{"formula": "Nb2W2O11", "sg": "R-3m", "case": "two-dimensional crystal, 2-layer", "xc": "HSEsol", "electron affinity [eV]": 6.40}
{"formula": "W2B3(100) slab", "sg": "Imm2", "case": "thickness t = 4.5 Å", "xc": "N12", "density of states within about 0.2 eV of the Fermi level [states/eV per atom]": 0.418}